Computed values

| Formula | Symmetry | Case | Functional | Result |
|---|---|---|---|---|
| Ge3Si5 | Cm, monoclinic | bismuth-for-germanium substitution (site 3 of 3), 8.33% Bi substitution | DFT-PBE | unit cell dimension a 13.19 Å; b-axis length 3.960 Å; unit-cell parameter c 6.869 Å; average nearest-neighbor distance at the 4-coordinate dopant site 2.689 Å; atomic volume change ΔΩ/Ω_0 1.942 % |
| beta-Si3N4 | P63/m | B substituting for Si, 16.7% B | DFT-PBEsol | unit cell dimension a 7.511 Å; unit-cell parameter c 2.866 Å; average nearest-neighbor distance at the 4-coordinate dopant site 1.614 Å; atomic volume change ΔΩ/Ω_0 -4.756 % |